DFT results

Calculations on tetragonal C1 O4 Sn1 in I-4 (biaxial ε∥ = +1.2%, (001) plane) with DFT-PBE yield a static dielectric constant of 8.